the second transition state in the aqueous cleavage of the Si-N bond of Si(NH2)-NH at a corner of the cage Si4(NH)6, whose other corners bear H (a cluster model of silicon nitride) by acid hydrolysis with H3O⁺ (3 further explicit waters, etchant at 1 mol/L, associative path; at this point: Si-N breaks) was studied in ωB97M-V/SMD//B3LYP-D4, where its Si-N Wiberg bond order (bond to the leaving group) equals 0.25, its intrinsic atomic orbital charge on the central Si equals 1.73 e and its intrinsic atomic orbital charge on the leaving N equals -0.97 e. the first transition state in the aqueous cleavage of the Si-N bond of Si(NHSiH3)2(OH)-NHSiH3 (a cluster model of silicon nitride) by water (helped by NH4⁺) (3 further explicit waters, etchant at 1 mol/L, associative path; at this point: Si-O forms and H transfer) was studied in ωB97M-V/SMD//B3LYP-D4, where its Si-N Wiberg bond order (bond to the leaving group) equals 0.77, its intrinsic atomic orbital charge on the central Si equals 1.78 e, its intrinsic atomic orbital charge on the leaving N equals -1.20 e and its Si-O Wiberg bond order (forming bond) equals 0.18. Within ωB97M-V/SMD//B3LYP-D4, the first intermediate in the aqueous cleavage of the Si-N bond of Si(NH2)3-NHSi(CH3)3 (a cluster model of SiCN) by F⁻ (3 further explicit waters, etchant at 1 mol/L, associative path; at this point: adduct) is found to have a Si-N Wiberg bond order (bond to the leaving group) of 0.73, an intrinsic atomic orbital charge on the central Si of 1.73 e, an intrinsic atomic orbital charge on the leaving N of -1.16 e and a Si-F Wiberg bond order (new bond) of 0.42. the third transition state in the aqueous cleavage of the Si-N bond of Si(OH)3-N(CH3)2 (a cluster model of SiCN) by water (helped by H3PO4) (3 further explicit waters, etchant at 1 mol/L, associative path; at this point: Si-N breaks and H transfer) was studied in ωB97M-V/SMD//B3LYP-D4, where its Si-N Wiberg bond order (bond to the leaving group) equals 0.12, its intrinsic atomic orbital charge on the central Si equals 1.92 e and its intrinsic atomic orbital charge on the leaving N equals -0.51 e. Within ωB97M-V/SMD//B3LYP-D4, the third intermediate in the aqueous cleavage of the Si-N bond of SiF3-NHSiH3 (a cluster model of silicon nitride) by F⁻ with NH4⁺ (3 further explicit waters, etchant at 1 mol/L, its parts already together, associative path; at this point: adduct) is found to have a Si-N Wiberg bond order (bond to the leaving group) of 0.42, an intrinsic atomic orbital charge on the central Si of 1.98 e, an intrinsic atomic orbital charge on the leaving N of -0.94 e and a Si-O Wiberg bond order (new bond) of 0.44. Within ωB97M-V/SMD//B3LYP-D4, the fourth intermediate in the aqueous cleavage of the Si-N bond of Si(NH2)3-NHBH2 (a cluster model of SiBN) by HF with H3O⁺ (3 further explicit waters, etchant at 1 mol/L, its parts already together, associative path; at this point: adduct) is found to have a Si-N Wiberg bond order (bond to the leaving group) of 0.61, an intrinsic atomic orbital charge on the central Si of 1.79 e and an intrinsic atomic orbital charge on the leaving N of -0.92 e. the fifth intermediate in the aqueous cleavage of the Si-N bond of SiF3-NHSiH3 (a cluster model of silicon nitride) by water (helped by H2SO4) (3 further explicit waters, etchant at 1 mol/L, its parts already together, associative path; at this point: adduct) was studied in ωB97M-V/SMD//B3LYP-D4, where its Si-N Wiberg bond order (bond to the leaving group) equals 0.46, its intrinsic atomic orbital charge on the central Si equals 2.00 e, its intrinsic atomic orbital charge on the leaving N equals -0.95 e and its Si-O Wiberg bond order (new bond) equals 0.72. the fourth transition state in the aqueous cleavage of the Si-N bond of Si(NH2)F2-N(SiH3)2 (a cluster model of silicon nitride) by water (helped by H3PO4) (3 further explicit waters, etchant at 1 mol/L, associative path; at this point: Si-O breaks and H transfer) was studied in ωB97M-V/SMD//B3LYP-D4, where its Si-N Wiberg bond order (bond to the leaving group) equals 0.66, its intrinsic atomic orbital charge on the central Si equals 1.86 e and its intrinsic atomic orbital charge on the leaving N equals -1.34 e. the first intermediate of Si-N bond cleavage by HF2⁻ in the silicon nitride cluster model SiF3-N(SiH3)2 in aqueous solution (3 further explicit waters, etchant at 1 mol/L, associative path; at this point: adduct) was studied in ωB97M-V/SMD//B3LYP-D4, where its Si-N Wiberg bond order (bond to the leaving group) equals 0.74, its intrinsic atomic orbital charge on the central Si equals 1.99 e and its intrinsic atomic orbital charge on the leaving N equals -1.34 e. Within ωB97M-V/SMD//B3LYP-D4, the fourth intermediate in the aqueous cleavage of the Si-N bond of Si(NH2)3-N(SiH3)2 (a cluster model of silicon nitride) by H3PO4 with H3O⁺ (3 further explicit waters, etchant at 1 mol/L, its parts already together, associative path; at this point: adduct) is found to have a Si-N Wiberg bond order (bond to the leaving group) of 0.64, an intrinsic atomic orbital charge on the central Si of 1.72 e and an intrinsic atomic orbital charge on the leaving N of -1.32 e. Within ωB97M-V/SMD//B3LYP-D4, the first transition state in the aqueous cleavage of the Si-N bond of SiF-NH at a corner of the cage Si4(NH)6, whose other corners bear H (a cluster model of silicon nitride) by HF2⁻ (3 further explicit waters, etchant at 1 mol/L, associative path; at this point: Si-F forms and H transfer) is found to have a Si-N Wiberg bond order (bond to the leaving group) of 0.77, an intrinsic atomic orbital charge on the central Si of 1.80 e, an intrinsic atomic orbital charge on the leaving N of -1.19 e and a Si-F Wiberg bond order (forming bond) of 0.18. the fourth transition state in the aqueous cleavage of the Si-N bond of Si(NH2)F2-NH2 (a cluster model of silicon nitride) by HF with H3O⁺ (3 further explicit waters, etchant at 1 mol/L, its parts already together, associative path; at this point: H transfer) was studied in ωB97M-V/SMD//B3LYP-D4, where its Si-N Wiberg bond order (bond to the leaving group) equals 0.47, its intrinsic atomic orbital charge on the central Si equals 1.94 e and its intrinsic atomic orbital charge on the leaving N equals -0.76 e.